First-principles data

## gaseous HfClBr, name: bromochlorohafnium
ωB97M-V//ωB97X-D3(BJ) results
remark: not checked against measurements; spin-contaminated
IP_vert: 8.24 eV
adiabatic ionization energy (AIE): 7.62 eV
vertical electron affinity: 1.22 eV
AEA: 1.30 eV
first VDE of the corresponding monoanion: 1.43 eV